formula & theory & remark & pressure [GPa] \\
\hline
amorphous C58Si42 at 2.608 g/cm³ & r²SCAN+rVV10 & a learned potential made the glass & -8.0 \\